DFT results

When GaNaGeO₄ (I4̄) is calculated with SCAN+rVV10, the hole eff. mass (directional harmonic avg.) is 2.564 m₀.
We ran r²SCAN on Mo₂PbBaO₈ (I4̄) and found that its hole eff. mass (directional harmonic avg.) is 2.534 m₀, its Γ-point frequency of the computational cell's topmost phonon branch is 901.1 cm-1 and its ΔH_mix relative to PbMoO₄ (I41/a) and BaMoO₄ (I41/a) is 6.391 meV per atom.
When PdSrO₃ (Cmcm) is calculated with GGA-PBEsol (remark: doubtful), the hole eff. mass (directional harmonic avg.) is 2.070 m₀.
When Nb2Ru3Sn2 (R3m) is calculated with mBEEF, the hole eff. mass (directional harmonic avg.) is 0.834 m₀.
We ran DFT-LDA on WMoO₄Cl₄ (Pm) (remark: doubtful) and found that its hole eff. mass (directional harmonic avg.) is 1.476 m₀.
When VAgMgO₄ (I4̄) is calculated with r²SCAN, the hole eff. mass (directional harmonic avg.) is 2.144 m₀.
We ran r²SCAN on Mg2Pb2S3Se (R3m) and found that its hole eff. mass (directional harmonic avg.) is 0.756 m₀.
When LaCaAsS (R3m) is calculated with GGA-PBEsol, the hole eff. mass (directional harmonic avg.) is 0.530 m₀, the Voigt–Reuss–Hill shear modulus is 37.25 GPa, the Hill Young's modulus E_H is 92.71 GPa, the stiffness matrix element C11 is 112.1 GPa and the stiffness matrix element C12 is 34.80 GPa.
We ran GGA-PBEsol on RuTaAs (F4̄3m) and found that its hole eff. mass (directional harmonic avg.) is 0.624 m₀, its Voigt–Reuss–Hill shear modulus is 70.70 GPa, its Hill Young's modulus E_H is 190.7 GPa, its stiffness matrix element C11 is 283.9 GPa and its stiffness matrix element C12 is 173.2 GPa.
When CaPbTe2 (P4/mmm) is calculated with MS-PBEl, the hole eff. mass (directional harmonic avg.) is 0.122 m₀.
We ran vdW-DF-C09 on ScLuSi₂O₇ (C2) and found that its hole eff. mass (directional harmonic avg.) is 2.815 m₀.
We ran HSE06+D3(BJ) on AsBi3P2 (Cm) (remark: doubtful: the gap is so narrow that the bands may be inverted) and found that its hole eff. mass (directional harmonic avg.) is 0.203 m₀.
When GeSi₃C₃Sn (Cm) is calculated with r²SCAN (remark: doubtful: the gap is so narrow that the bands may be inverted), the hole eff. mass (directional harmonic avg.) is 0.309 m₀.
When CdZnSi2P4 (I-4) is calculated with r2SCAN+D3(BJ), the hole eff. mass (directional harmonic avg.) is 0.357 m₀.
We ran TASK on ZrRb₂Cl₄Br₂ (I4/m) (remark: doubtful) and found that its hole eff. mass (directional harmonic avg.) is 2.760 m₀.
We ran GLLB-SC on ZnTiN2 (I-42d) and found that its hole eff. mass (directional harmonic avg.) is 1.046 m₀.